DFT results

diffusion of the pair of substitutional Ge and a vacancy on Si sites along the Σ5 (001) twist grain boundary in diamond-cubic Si, charge 0 by PBEsol (remark: not checked against measurements) => segregation energy relative to the same defect in bulk Si (negative = favorable) -2.01 eV